Formula  Symmetry  System  Theory  Remark  Result
single Li atom on free-standing graphene with a three-atom vacancy  -  -  r2SCAN+rVV10  this method missed its lab check  binding energy at the most stable site, relative to the free atom (positive = bound) 3.22 eV; transition-state energy relative to the isolated atom, for passage through the sheet -2.92 eV; relative energy of the deepest site (zero: Li atom in its bulk) -1.60 eV; energy relative to bulk Li at the transition state for passing through -1.30 eV; energy at the most stable site relative to an adatom on the pristine sheet -1.84 eV; energy at the through-sheet saddle point with respect to an adatom on the defect-free sheet -1.54 eV
1H-WSe2 monolayer, free-standing, with one top-side Se point vacancy and one Ag atom  -  -  HSE06+rVV10 on r2SCAN+rVV10 geometries  the same calculation in r2SCAN+rVV10 missed its lab check  binding energy at the most stable site, relative to the free atom (positive = bound) 2.47 eV; transition-state energy relative to the isolated atom, for passage through the sheet 3.42 eV; energy at the most stable site relative to an adatom on the pristine sheet -1.87 eV; energy at the through-sheet saddle point with respect to an adatom on the defect-free sheet 4.03 eV
one Li atom on substrate-free monolayer 1H-WSe2 with one vacant W site  -  -  RPBE on r2SCAN+rVV10 geometries  the same calculation in r2SCAN+rVV10 missed its lab check  binding energy at the most stable site, relative to the free atom (positive = bound) 3.56 eV; transition-state energy relative to the isolated atom, for passage through the sheet -2.57 eV; energy at the most stable site relative to an adatom on the pristine sheet -2.88 eV; energy at the through-sheet saddle point with respect to an adatom on the defect-free sheet -1.89 eV
Cu  Fm-3m  Mg_Cu + B_i defect complex, supercell of 108 sites, pair distance 2.90 Å, 3 shared host neighbours, B with 6 neighbouring Cu  PBEsol on rescaled r2SCAN geometries  not checked against measurements; the lone B has another site of nearly the same energy  binding energy (positive for attraction) 0.186 eV
one Au atom on free-standing graphene with a six-atom hole (one ring) whose 6 rim atoms each carry one H  -  -  RPBE on r2SCAN+rVV10 geometries  the same calculation in r2SCAN+rVV10 missed its lab check  binding energy at the most stable site, relative to the free atom (positive = bound) 0.21 eV; transition-state energy relative to the isolated atom, for passage through the sheet 1.44 eV; energy at the most stable site relative to an adatom on the pristine sheet -0.42 eV; energy at the through-sheet saddle point with respect to an adatom on the defect-free sheet 1.23 eV
single Ru adatom on free-standing pristine monolayer 1H-WSe2 under 6% biaxial tensile strain  -  -  r2SCAN+rVV10  this method missed its lab check  binding energy at the most stable site, relative to the free atom (positive = bound) 3.79 eV; transition-state energy relative to the isolated atom, for passage through the sheet -2.55 eV; relative energy of the deepest site (zero: Ru atom in its bulk) 2.88 eV; energy relative to bulk Ru at the transition state for passing through 4.13 eV
Pb single atom on suspended monolayer h-BN with a single V_N defect  -  -  r2SCAN+rVV10  this method missed its lab check  binding energy at the most stable site, relative to the free atom (positive = bound) 2.18 eV; transition-state energy relative to the isolated atom, for passage through the sheet 4.35 eV; relative energy of the deepest site (zero: Pb atom in its bulk) 0.92 eV; energy relative to bulk Pb at the transition state for passing through 7.45 eV; energy at the most stable site relative to an adatom on the pristine sheet -1.65 eV; energy at the through-sheet saddle point with respect to an adatom on the defect-free sheet 4.87 eV
single Ta atom on freestanding pristine monolayer 1T-HfS2  -  -  rev-vdW-DF2 on r2SCAN+rVV10 geometries  the same calculation in r2SCAN+rVV10 missed its lab check; may not be converged  binding energy at the most stable site, relative to the free atom (positive = bound) 5.51 eV; transition-state energy relative to the isolated atom, for passage through the sheet -3.16 eV
one Al atom on free-standing graphene with a hexavacancy (one ring removed)  -  -  HSE06+rVV10 on r2SCAN+rVV10 geometries  the same calculation in r2SCAN+rVV10 missed its lab check  binding energy at the most stable site, relative to the free atom (positive = bound) 6.68 eV; energy at the most stable site relative to an adatom on the pristine sheet -5.55 eV
CuAl2  I4/mcm  H-N interstitial pair, solutes separated by 4.45 Å in a θ-phase supercell of 96 sites, no host atom adjacent to both, 2 Al next to H and 4 Al next to N  PBEsol on rescaled r2SCAN geometries  not checked against measurements  binding energy (positive for attraction) 0.031 eV
single chromium adatom on suspended monolayer WS2 (1H polytype) without defects  -  -  RPBE on r2SCAN+rVV10 geometries  the same calculation in r2SCAN+rVV10 missed its lab check  binding energy at the most stable site, relative to the free atom (positive = bound) 0.54 eV; transition-state energy relative to the isolated atom, for passage through the sheet 2.77 eV
1H-MoS2 monolayer, free-standing, with one top-side S point vacancy and one Sr atom  -  -  HSE06+rVV10 on r2SCAN+rVV10 geometries  the same calculation in r2SCAN+rVV10 missed its lab check  binding energy at the most stable site, relative to the free atom (positive = bound) 4.48 eV; energy at the most stable site relative to an adatom on the pristine sheet -2.84 eV
one Fe atom on free-standing graphene with a four-atom hole (one C and its three neighbours) whose 6 rim atoms each carry one H  -  -  r2SCAN+rVV10  this method missed its lab check  binding energy at the most stable site, relative to the free atom (positive = bound) 1.82 eV; transition-state energy relative to the isolated atom, for passage through the sheet -0.82 eV; relative energy of the deepest site (zero: Fe atom in its bulk) 3.07 eV; energy relative to bulk Fe at the transition state for passing through 4.07 eV; energy at the most stable site relative to an adatom on the pristine sheet -1.16 eV; energy at the through-sheet saddle point with respect to an adatom on the defect-free sheet -0.16 eV
isolated Ag atom on free-standing monolayer 1H-MoS2 containing a tilt grain boundary of misorientation angle 21.8° made of 5- and 7-membered rings with S-S homoelemental bonds  -  -  RPBE on r2SCAN+rVV10 geometries  the same calculation in r2SCAN+rVV10 missed its lab check  binding energy at the most stable site, relative to the free atom (positive = bound) 0.49 eV; energy at the most stable site relative to an adatom on the pristine sheet -0.33 eV
Fe adatom on a free-standing 1T-TiS2 monolayer containing a single top-layer S vacancy  -  -  r2SCAN+rVV10  this method missed its lab check  binding energy at the most stable site, relative to the free atom (positive = bound) 4.08 eV; transition-state energy relative to the isolated atom, for passage through the sheet -2.39 eV; relative energy of the deepest site (zero: Fe atom in its bulk) 0.81 eV; energy relative to bulk Fe at the transition state for passing through 2.49 eV; energy at the most stable site relative to an adatom on the pristine sheet 0.19 eV; energy at the through-sheet saddle point with respect to an adatom on the defect-free sheet 1.87 eV
single Ag atom on a freestanding 1L graphene sheet with no defects  -  -  RPBE on r2SCAN+rVV10 geometries  the same calculation in r2SCAN+rVV10 missed its lab check  binding energy at the most stable site, relative to the free atom (positive = bound) -0.24 eV; transition-state energy relative to the isolated atom, for passage through the sheet 11.02 eV
single hafnium adatom on suspended monolayer WSe2 (1H polytype) without defects  -  -  rev-vdW-DF2 on r2SCAN+rVV10 geometries  the same calculation in r2SCAN+rVV10 missed its lab check; a lower state that displaces an atom of the sheet isn't counted  binding energy at the most stable site, relative to the free atom (positive = bound) 2.41 eV
Au (single atom) / free-standing 1L h-BN with tetravacancy (1 B + 3 adjacent atoms missing)  -  -  rev-vdW-DF2 on r2SCAN+rVV10 geometries  the same calculation in r2SCAN+rVV10 missed its lab check  binding energy at the most stable site, relative to the free atom (positive = bound) 1.80 eV; transition-state energy relative to the isolated atom, for passage through the sheet -1.61 eV; energy at the most stable site relative to an adatom on the pristine sheet -1.43 eV; energy at the through-sheet saddle point with respect to an adatom on the defect-free sheet -1.24 eV
Ir  Fm-3m  C-O pair, with C interstitial and O substituting off-center for Ir,, 108-site supercell, C–O distance 4.39 Å, no shared host neighbors, C coordinated by 6 Ir and O by 3 Ir  RPBE on rescaled r2SCAN geometries  not checked against measurements; may include binding to the vacancy beside O; the interaction reaches far, so further shells and periodic images may matter  binding energy (positive for attraction) 0.362 eV
one Ta atom on substrate-free monolayer 1H-MoS2 with one vacant Mo site  -  -  rev-vdW-DF2 on r2SCAN+rVV10 geometries  the same calculation in r2SCAN+rVV10 missed its lab check  binding energy at the most stable site, relative to the free atom (positive = bound) 15.63 eV; energy at the most stable site relative to an adatom on the pristine sheet -12.46 eV
one zinc atom on an unsupported 1H-WSe2 monolayer with a pair of selenium vacancies stacked directly above one another in the two faces  -  -  r2SCAN+rVV10  this method missed its lab check  binding energy at the most stable site, relative to the free atom (positive = bound) 0.33 eV; transition-state energy relative to the isolated atom, for passage through the sheet 1.57 eV; relative energy of the deepest site (zero: Zn atom in its bulk) 1.36 eV; energy relative to bulk Zn at the transition state for passing through 3.26 eV; energy at the most stable site relative to an adatom on the pristine sheet -0.14 eV; energy at the through-sheet saddle point with respect to an adatom on the defect-free sheet 1.75 eV
In adatom on a free-standing 1T-PtSe2 monolayer with a nearest-neighbour Se divacancy across the layer, one vacancy in the top and one in the bottom face  -  -  RPBE on r2SCAN+rVV10 geometries  the same calculation in r2SCAN+rVV10 missed its lab check; may not be converged  binding energy at the most stable site, relative to the free atom (positive = bound) 2.05 eV; transition-state energy relative to the isolated atom, for passage through the sheet -1.14 eV; energy at the most stable site relative to an adatom on the pristine sheet -0.96 eV; energy at the through-sheet saddle point with respect to an adatom on the defect-free sheet -0.05 eV
one Sb atom on substrate-free monolayer 1H-WS2 with an isolated O_S point defect in the top S sublayer  -  -  HSE06+rVV10 on r2SCAN+rVV10 geometries  the same calculation in r2SCAN+rVV10 missed its lab check  binding energy at the most stable site, relative to the free atom (positive = bound) 0.38 eV; transition-state energy relative to the isolated atom, for passage through the sheet 6.44 eV; energy at the most stable site relative to an adatom on the pristine sheet -0.10 eV; energy at the through-sheet saddle point with respect to an adatom on the defect-free sheet 6.72 eV
single H atom on a pristine freestanding hexagonal SiO2 bilayer  -  -  HSE06-D3(BJ) on r2SCAN+rVV10 geometries  barely checked against measurements  binding energy at the most stable site (relative to the free atom, positive if bound) 0.10 eV; energy relative to ½ H2 (at its deepest site) 2.16 eV
Ir single atom on suspended monolayer h-BN with a single V_B defect  -  -  HSE06+rVV10 on r2SCAN+rVV10 geometries  the same calculation in r2SCAN+rVV10 missed its lab check  binding energy at the most stable site, relative to the free atom (positive = bound) 9.48 eV; transition-state energy relative to the isolated atom, for passage through the sheet -7.18 eV; energy at the most stable site relative to an adatom on the pristine sheet -8.58 eV; energy at the through-sheet saddle point with respect to an adatom on the defect-free sheet -6.28 eV
Sr (single atom) / free-standing 1L h-BN with divacancy  -  -  r2SCAN+rVV10  this method missed its lab check  binding energy at the most stable site, relative to the free atom (positive = bound) 6.45 eV; transition-state energy relative to the isolated atom, for passage through the sheet -2.70 eV; relative energy of the deepest site (zero: Sr atom in its bulk) -4.47 eV; energy relative to bulk Sr at the transition state for passing through -0.72 eV; energy at the most stable site relative to an adatom on the pristine sheet -6.23 eV; energy at the through-sheet saddle point with respect to an adatom on the defect-free sheet -2.47 eV
one tantalum atom on an unsupported, defect-free monolayer of GaSe  -  -  HSE06+rVV10 on r2SCAN+rVV10 geometries  the same calculation in r2SCAN+rVV10 missed its lab check; a lower state that displaces an atom of the sheet isn't counted  binding energy at the most stable site, relative to the free atom (positive = bound) 4.52 eV
single W atom on suspended 1H-MoS2 monolayer with a nearest opposite-face pair of S vacancies at 2% biaxial tension  -  -  r2SCAN+rVV10  this method missed its lab check  binding energy at the most stable site, relative to the free atom (positive = bound) 5.72 eV; transition-state energy relative to the isolated atom, for passage through the sheet -3.60 eV; relative energy of the deepest site (zero: W atom in its bulk) 2.64 eV; energy relative to bulk W at the transition state for passing through 4.76 eV; energy at the most stable site relative to an adatom on the pristine sheet -1.53 eV; energy at the through-sheet saddle point with respect to an adatom on the defect-free sheet 0.59 eV
one gold atom on an unsupported 1H-WSe2 monolayer with a pair of selenium vacancies stacked directly above one another in the two faces  -  -  rev-vdW-DF2 on r2SCAN+rVV10 geometries  the same calculation in r2SCAN+rVV10 missed its lab check  binding energy at the most stable site, relative to the free atom (positive = bound) 2.50 eV; transition-state energy relative to the isolated atom, for passage through the sheet -0.16 eV; energy at the most stable site relative to an adatom on the pristine sheet -1.64 eV; energy at the through-sheet saddle point with respect to an adatom on the defect-free sheet 0.70 eV
one Sb atom on suspended single-layer h-BN with a 21.8° tilt GB made of 5-7 rings, N-N bonded  -  -  rev-vdW-DF2 on r2SCAN+rVV10 geometries  the same calculation in r2SCAN+rVV10 missed its lab check  binding energy at the most stable site, relative to the free atom (positive = bound) 1.15 eV; transition-state energy relative to the isolated atom, for passage through the sheet 2.82 eV; energy at the most stable site relative to an adatom on the pristine sheet -0.98 eV; energy at the through-sheet saddle point with respect to an adatom on the defect-free sheet 3.00 eV
one Ta atom on substrate-free monolayer 1H-MoSe2 with an isolated O_Se point defect in the top Se sublayer  -  -  rev-vdW-DF2 on r2SCAN+rVV10 geometries  the same calculation in r2SCAN+rVV10 missed its lab check; the atom pulls one of the sheet's from its place; a lower state that displaces an atom of the sheet isn't counted  binding energy at the most stable site, relative to the free atom (positive = bound) 5.37 eV; energy at the most stable site relative to an adatom on the pristine sheet -3.03 eV
one iridium atom on an unsupported, defect-free monolayer of GaSe  -  -  rev-vdW-DF2 on r2SCAN+rVV10 geometries  the same calculation in r2SCAN+rVV10 missed its lab check  binding energy at the most stable site, relative to the free atom (positive = bound) 5.93 eV